Simulation summary

| crystal | space group | system | functional | remark | result |
|---|---|---|---|---|---|
| Sc2SiSe | Cmcm | (110) surface, 7.6 Å film | HSE06 | - | WF 2.6 eV |
| K$_{2}$YO$_{6}$I (110) surface | Fm$\bar{3}$m, #225 | 5.8 Å thick film | r2SCAN | - | CBM depth below vacuum 3.1 eV |
| Zr$_{2}$TiSiO$_{8}$ | Cmm2, #35 | Sb dopant on a Ti site (Sb$_\text{Ti}$), 1-in-4 replacement | r2SCAN | - | net spin magnetization integrated over the cell 1 μB; largest on-site spin moment 0.598 μB |
| Cu$_{2}$SiO$_{3}$ | Cmc2$_{1}$, #36 | - | r2SCAN | doubtful: it relaxed to a cell whose proportions differ from the given one's by over 8% | formation energy -1.6 eV per atom |
| LaRu$_{2}$Ge$_{2}$ | I4/mmm, #139 | - | TM | - | density of states within about 0.2 eV of the Fermi energy 0.461 states/eV per atom |
| Ba$_{3}$Ge$_{4}$ (010) surface | Immm, #71 | 5.0 Å thick film | PBEsol | - | WF 2.4 eV |
| La$_{3}$RhAl$_{3}$Ge$_{2}$ | P31m, #157 | - | BEEF-vdW | - | density of states within about 0.4 eV of the Fermi energy 0.467 states/eV per atom |
| AuAl (010) surface | Pnma, #62 | 3.5 Å thick film | MGGAC | doubtful | density of states within about 0.2 eV of the Fermi energy 0.383 states/eV per atom |
| PbRu2O6 | P-31m | (11-20) surface, 10.5 Å film | r2SCAN | - | mean NN distance 1.919 Å; slab thickness d between the centres of the outermost atoms 10.48 Å; minimum interatomic distance 1.668 Å |
| gallium monoxide (001) surface | P4$_{1}$2$_{1}$2, #92 | 6.7 Å thick film | WC | doubtful: it includes the strain energy of another functional's geometry | surface formation energy 1.5 J/m2 |
| Fr$_{4}$OCl$_{2}$ (100) surface | I4/mmm, #139 | 5.8 Å thick film | HSE06 | - | computed band-gap energy 1.8 eV |
| Mg2Cu4SiGeS6Se2 | Cm | - | SevenNet-0 (machine-learned potential) | - | bulk elastic modulus 67 GPa |